Calculated properties

formula	space group	method	mean atomic volume [Å³/atom]
MgAl₂₈O₄₂	P3	r²SCAN	8.8
CdAlSbSe	R3m	r2SCAN+rVV10	28.6